Simulation summary

Task: estimate the r²SCAN result for Y₈FeNi₇Bi₈ in F4̄3m.
Answer: modulus of rigidity (G) 52 GPa and Young's modulus E 131 GPa

Task: estimate the r²SCAN result for PrNiGe in Pnma.
Answer: modulus of rigidity (G) 38 GPa and Young's modulus E 97 GPa